DFT results

With HSE06, we obtain for KCa2AtO6 (space group R3) a calculated E$_{g}$ (direct) of 3.03 eV, a calculated E$_{gap}$ with SO coupling of 2.95 eV and a calculated SOC-corrected minimum direct gap of 3.08 eV.

With r2SCAN, we obtain for AgPd$_{6}$W (space group #123) a formation energy per atom of -0.09 eV atom⁻¹.